Q: What does PBE give for ZrV₃O₈ (C2/m, No. 12)?
A: The density of states within about 0.4 eV of the Fermi level is 0.520 states/eV per atom, the spin polarisation near the Fermi level is 92.25 % and the largest spin moment on one atom is 0.935 μB.

Task: estimate the GFN1-xTB (tight binding) result for Ge3Si2C (P3m1).
Answer: bulk modulus 86 GPa